monoclinic (P21/c) HfO2 with Ta on 12.5% of cation sites and N on 6.25% of anion sites, fully relaxed, single Hf28Ta4O60N4 SQS | r2SCAN+rVV10 | mean net Bader charge of Ta: 2.93 e | mean net Bader charge of Hf: 2.71 e | mean net Bader charge of O: -1.35 e | mean net Bader charge of N: -1.66 e